r2SCAN+rVV10 run on barium indium oxide Ba2In2O5 in #25, H_i[0], vs. pure elements, 36 atoms/cell (remark: doubtful: it includes the strain energy of another functional's geometry) finished: E_f = -0.31 eV
r2SCAN+SOC run on La2Zn2Al3 in P21/m, neutral Zn vacancy, 28-atom cell, from the pure elements finished: E_f = 1.47 eV
PET-MAD-S 1.6 (machine-learned potential) run on intermetallic Mg3ScPt12 in #123, Sc_Mg[0] (site 1 of 2), vs. pure elements, 32 atoms/cell finished: E_f = -2.14 eV
PET-OMAD-S (machine-learned potential) run on intermetallic La2AgAl7 in #99, V_Ag[0], vs. pure elements, 40 atoms/cell finished: E_f = 1.03 eV
r2SCAN+SOC run on intermetallic Y3ZrIr8 in #8, V_Ir[0] (site 2 of 4), vs. pure elements, 36 atoms/cell (remark: doubtful: it includes the strain energy of another functional's geometry) finished: E_f = 2.34 eV
r2SCAN+D3(BJ)-ATM run on intermetallic CaPtZnAl2 in #107, V_Pt[0], vs. pure elements, 25 atoms/cell finished: E_f = 3.04 eV
PBEsol+D3(BJ) run on potassium silver fluoride KAgF4 in #140, Ag_i[0], vs. pure elements, 24 atoms/cell (remark: doubtful: it includes the strain energy of another functional's geometry) finished: E_f = 0.53 eV
SCAN+rVV10 run on intermetallic ScRhNi4 in #216, V_Rh[0], vs. pure elements, 24 atoms/cell (remark: doubtful: it includes the strain energy of another functional's geometry) finished: E_f = 1.88 eV